Calculated properties

compound; symmetry; system; method; remark; result
amorphous InZnO_x (In/Zn = 1/2); -; "In atom (with a share of the trapped electrons; neighbours O at 2.16, 2.16 and 2.28 Å; nearest metal Zn at 2.73 Å; 3.01 Å from the defect) at interstitial H (charge -1; as a hydroxyl; nearest metals In at 2.6 Å, Zn at 2.7 Å, In at 2.8 Å, Zn at 2.8 Å and Zn at 2.9 Å)"; r²SCAN; "not checked against measurements; a learned potential made the glass; metals trap two of the electrons, and in HSE06 such forms are almost never as stable as charge +1; includes a lasting rearrangement of the glass; without the cell's charged background, about 0.2 eV higher per unit of positive charge; with the core hole its sign may differ"; "initial-state In 1s binding-energy shift (relative to its element's mean in the defect-free film) 0.82 eV; initial-state In 1s binding-energy shift (relative to the same atom without the defect) 0.67 eV"
polar orthorhombic (Pca21) Hf0.5Zr0.5O2 with Al on 6.25% of the cation sites, Ga on 6.25% of the cation sites and compensating vacancies on 3.12% of the O sites; -; stress-free, one quasi-random Hf14Zr14Al2Ga2O62 cell, single domain, axis 1 the long one and 3 along the polarization as counted from fluorite; r²SCAN; "not checked against measurements; the polar phase is strongly distorted"; "elastic constant C11 291 GPa; elastic constant C22 362 GPa; elastic constant C33 363 GPa; elastic constant C23 125 GPa; elastic constant C13 83 GPa; elastic constant C12 115 GPa"
amorphous Al2O3 with 7.2×10¹⁴ OH/cm²; -; reaction O-H* + BuCCH → O-(BuCCH·H)* (BuCCH = 1-hexyne), 1.11 nm² cell; rev-vdW-DF2//r²SCAN+rVV10; "r2SCAN+rVV10 missed its lab check on barriers; one patch of a glass that a learned potential made; other bonds change too; the slab has a lower form"; transition-state energy (relative to the separated reactants) 0.58 eV
chlorinated (-111) surface of monoclinic HfO2 with terminal and bridging Cl coverages of 2.3 and 6.9 nm⁻², respectively; -; reaction Cl* + MoOCl4 → MoOCl5* (bound by one of its O in the place of that Cl), 1.31 nm² cell, gas at 10 Pa; transition-state theory on ωB97M-V//r²SCAN+rVV10; "r2SCAN+rVV10 missed its lab check on sticking probabilities; includes the strain of a crowded layer; the product can fall back, so it assumes a further step that takes 1 s"; "log10 of the net rate per site in s⁻¹, ignoring competing reactions (150 °C) -17.7; log10 of the net rate per site in s⁻¹, ignoring competing reactions (250 °C) -16.9; log10 of the net rate per site in s⁻¹, ignoring competing reactions (350 °C) -16.4; log10 of the net rate per site in s⁻¹, ignoring competing reactions (450 °C) -15.9"
In0.25Ga0.75N(0001) surface with spectator H adatoms away from the reaction site; -; reaction NH2* + H* → NH3(g) (recombinative desorption) at two neighbouring top atoms (Ga-NH2 and Ga-H), H on three top atoms in four, 1.11 nm² cell; r²SCAN+rVV10; "this method missed its lab check on barriers; one random arrangement of the alloy"; "activation barrier 1.37 eV; reverse barrier (from the adsorbed products) 0.49 eV; overall barrier (largest rise from any state to a later one, desorption included) 2.63 eV"
Σ13 (320)[001] symmetric tilt grain boundary in rutile TiO2; -; -; PBEsol; "from thin grains and few k-points, so it can be tenths of an eV off; the two grains' band edges are offset, which narrows the gap; may depend on the cell's size"; "highest occupied level relative to the bulk valence band maximum -0.18 eV; lowest empty level relative to the bulk conduction band minimum -0.20 eV"
low quartz (SiO2); -; complex formed by Si-site C and Si-site Ge, charge -1, spin 1/2, about C1 symmetry, nucleus: O with 1 Si at 1.60 Å and 1 Ge at 1.90 Å, 1.9 Å from the atom with the most spin; r²SCAN on HSE06 geometries; "this charge is never the stable one; the sign means little, as η is near 1"; quadrupole coupling eQVzz/h of ¹⁷O -3.88 MHz
the reaction SiBr3Cl* → SiBr2Cl* + Br* on Si-terminated Mo3Si(110); -; -; r²SCAN+rVV10//rev-vdW-DF2; not checked against measurements; reaction energy (each species adsorbed separately) -1.43 eV
elementary step CH3C* → CH2C* + H* on β-Mo2N(001) (Mo/N termination); -; -; harmonic transition-state theory on rev-vdW-DF2; this method missed its lab check on barriers; "log10 of the forward rate constant in s⁻¹ (200 °C) 10.1; log10 of the forward rate constant in s⁻¹ (300 °C) 10.6; log10 of the forward rate constant in s⁻¹ (400 °C) 11.0; log10 of the backward rate constant in s⁻¹ (300 °C, per site at unit coverages) 7.6"
an isolated pair of neutral S and Rh atoms; -; lowest electronic state found; scalar-relativistic r²SCAN; -; "energy of the next electron configuration found above the lowest (1.2 Å apart) 0.70 eV; energy of the next electron configuration found above the lowest (1.3 Å apart) 0.32 eV; energy of the next electron configuration found above the lowest (1.4 Å apart) 0.15 eV; energy of the next electron configuration found above the lowest (1.5 Å apart) 0.14 eV; energy of the next electron configuration found above the lowest (1.6 Å apart) 0.22 eV; energy of the next electron configuration found above the lowest (1.8 Å apart) 0.47 eV"
thermal ALD of RhSi on Si-terminated MnP-type RhSi(011) (b < a < c) using CpRh(C2H4)2 followed by Si3H8; -; doses: 10 Pa for 2 s then 100 Pa for 10 s, with 5 s purges; a mean-field microkinetic model on RPBE//rev-vdW-DF2 (worse than guessing on published processes); "this model missed its lab check; the model has no sink for the precursor's carbon, so any that stays limits growth; no growth of RhSi; that may be false, as this functional puts deposition too far uphill; not yet steady"; "net Rh growth per cycle (200 °C) 0.00 atoms/nm²; net Si growth per cycle (200 °C) 0.021 atoms/nm²; net Rh growth per cycle (300 °C) 0.00 atoms/nm²; net Si growth per cycle (300 °C) 0.00 atoms/nm²"
AlNi; Pm-3m; Ni antisite on the Al site; PBEsol + defect scattering theory; not checked against measurements; residual resistivity in the dilute limit 3.58 μΩ cm per at.%